## hafnium silicon selenide (P4/nmm), neutral H_i, supercell of 24 atoms
optB88-vdW results
calculated gap between the highest occupied and lowest unoccupied levels: 0.000 eV

## vacancy-ordered double perovskite rubidium hexachlorotitanate(111), 17.7 Å thick layer
PET-OMAD-S (machine-learned potential) results
surface formation energy: 0.1 J/m2

## WSeTe (P-3m1), sheet, 1 layer
PET-OMat-S+D3(BJ) (machine-learned potential) results
cleavage energy Ecl: 0.6 J/m2

## Bi3V3N8 (Pm), Sb substituting for Bi (site 1 of 3), 1 in 6
DFT (LDA) results
substitutional energy: -0.3 eV

## PtCu(11-20) (P-6m2), 6.8 Å thick layer
PET-MAD-S 1.6 (machine-learned potential) results
surface formation energy: 2.0 J/m2

## Li2GaAlO4 (C2/m)
DFT-HSE06 results
calculated largest spacing between adjacent energy levels near the Fermi level: 6.643 eV
calculated gap between the highest occupied and lowest unoccupied levels: 6.643 eV

## Ni3Al4(001) (C2/m), 4.5 Å thick layer
DFT-PBEsol results
average nearest-neighbor distance: 2.377 Å
z_max − z_min of the slab's atomic positions: 2.860 Å
shortest interatomic contact: 2.372 Å

## ordered Hf0.5Ti0.5O2(100) (P2_1), 14.8 Å thick layer
WC results
remark: doubtful: it includes the strain energy of another functional's geometry
surface formation energy: 1.4 J/m2

## skutterudite iron triantimonide, Ag_Fe, 1 in every 8 substituted
DFT-PBEsol results
largest local magnetic moment (spin contribution): 0.930 μB

## FeScO3 (R32), neutral Sc vacancy, 40-atom cell, from the pure elements
DFT-PBEsol results
remark: doubtful
formation energy E_f: 8.2 eV

## ordered MoSnS2.5Se1.5 (Cm)
rev-vdW-DF2 results
atomic volume: 23 Å³ per atom

## PbSnO3 (Cmcm), neutral Sn vacancy, 30-atom cell, from the pure elements
MACE-MPA-0+D3(BJ) (machine-learned potential) results
formation energy E_f: 7.4 eV